Simulation summary

r2SCAN with HSE06's shift run on amorphous Hf62Nb38 oxide (remark: a learned potential made the glass) finished: calculated optical gap E_opt from Tauc extrapolation = 4.25 eV, n (λ = 633 nm) = 2.130
r2SCAN+rVV10 run on amorphous Si0.72K0.28Ox (remark: a learned potential made the glass) finished: density = 2.293 g/cm³, Young's modulus = 44.1 GPa, avg. CN of cations = 4.83, mean bond distance = 2.146 angstrom, energy of formation from the elements = -2.85 eV/atom
r²SCAN run on amorphous Al0.59Si0.41Ox (remark: a learned potential made the glass) finished: form. energy = -3.016 eV/atom
r2SCAN+rVV10 run on amorphous Hf-Si-O-N (cation ratio Hf:Si = 55:45, N/(N+O) = 0.28) (remark: a learned potential made the glass) finished: density = 6.604 g/cm³, Young's modulus = 137 GPa, avg. CN of cations = 5.10, mean bond distance = 1.960 angstrom, energy of formation from the elements = -2.76 eV/atom
r2SCAN with HSE06's shift run on amorphous Zr-Hf-Al-Mg-O-N (cation ratio Zr:Hf:Al:Mg = 31:28:25:16, N/(N+O) = 0.28) (remark: a learned potential made the glass) finished: calculated optical gap E_opt from Tauc extrapolation = 3.65 eV, n (λ = 633 nm) = 2.200
r2SCAN with HSE06's shift run on amorphous Sn0.65In0.29W0.06Ox (remark: a learned potential made the glass) finished: n (λ = 633 nm) = 2.095
r2SCAN+rVV10 run on amorphous LaYOx (La:Y = 61:39) (remark: a learned potential made the glass) finished: density = 5.746 g/cm³, Young's modulus = 81.1 GPa, avg. CN of cations = 6.09, mean bond distance = 2.379 angstrom, energy of formation from the elements = -3.70 eV/atom
r2SCAN with HSE06's shift run on amorphous Ge15Se50Te35 (remark: a learned potential made the glass; this method failed a lab check: Tauc gap, between like materials) finished: calculated optical gap E_opt from Tauc extrapolation = 1.06 eV
r2SCAN with HSE06's shift run on amorphous Zr69Hf24Al7 oxynitride with 50% N (remark: a learned potential made the glass) finished: calculated optical gap E_opt from Tauc extrapolation = 3.21 eV, n (λ = 633 nm) = 2.549
r²SCAN run on amorphous Al-B-O-N (cation ratio Al:B = 57:43, N/(N+O) = 0.27) (remark: a learned potential made the glass) finished: static relative permittivity = 7.39
r2SCAN with HSE06's shift run on amorphous Ge14Sb11Te75 (remark: a learned potential made the glass; this method failed a lab check: Tauc gap, between like materials) finished: calculated optical gap E_opt from Tauc extrapolation = 0.559 eV
r²SCAN run on amorphous In0.64Mg0.22Sn0.14Ox (remark: a learned potential made the glass) finished: static relative permittivity = 15.5
r2SCAN with HSE06's shift run on amorphous Sn0.4Ga0.26Zn0.21Al0.13Ox (remark: a learned potential made the glass) finished: n (λ = 633 nm) = 1.968
r2SCAN with HSE06's shift run on amorphous Ge–Si–Sb–Te (16 at.% Ge, 23 at.% Si, 10 at.% Sb and 51 at.% Te) (remark: a learned potential made the glass) finished: n (λ = 1550 nm) = 3.805
HSE run on amorphous As–Te–S (50 at.% As, 7 at.% Te and 43 at.% S) (remark: a learned potential made the glass) finished: calculated electronic gap not counting tail states = 2.25 eV
r²SCAN run on amorphous Al0.75Hf0.25Ox (remark: a learned potential made the glass) finished: static relative permittivity = 10.6
r2SCAN with HSE06's shift run on amorphous Si-Ca-O-N (cation ratio Si:Ca = 71:29, N/(N+O) = 0.61) (remark: a learned potential made the glass) finished: calculated optical gap E_opt from Tauc extrapolation = 4.90 eV, n (λ = 633 nm) = 1.879
r²SCAN run on amorphous Hf-Al-Zr-La-O-N (cation ratio Hf:Al:Zr:La = 57:23:13:7, N/(N+O) = 0.4) (remark: a learned potential made the glass) finished: static relative permittivity = 21.3
r²SCAN run on amorphous AlTaOx (Al:Ta = 76:24) (remark: a learned potential made the glass) finished: static relative permittivity = 10.8
r²SCAN run on amorphous Ni72N28 (remark: a learned potential made the glass) finished: density = 7.509 g/cm³, mean coordination number = 9.84, mean bond distance = 2.368 angstrom, energy of formation from the elements = 0.149 eV/atom
r²SCAN run on amorphous LaSiOx (La:Si = 88:12) (remark: a learned potential made the glass) finished: static relative permittivity = 23.7
r2SCAN+rVV10 run on amorphous Si0.56B0.25P0.1Li0.09Ox (remark: a learned potential made the glass) finished: density = 2.198 g/cm³, Young's modulus = 53.8 GPa, avg. CN of cations = 3.75, mean bond distance = 1.591 angstrom, energy of formation from the elements = -2.76 eV/atom
r2SCAN with HSE06's shift run on amorphous Sb–Te–S (40 at.% Sb, 52 at.% Te and 8 at.% S) (remark: a learned potential made the glass; this method failed a lab check: Tauc gap, between like materials) finished: calculated optical gap E_opt from Tauc extrapolation = 0.767 eV
r2SCAN with HSE06's shift run on amorphous Si0.74Sr0.13Y0.13Ox (remark: a learned potential made the glass) finished: calculated optical gap E_opt from Tauc extrapolation = 6.69 eV, n (λ = 633 nm) = 1.582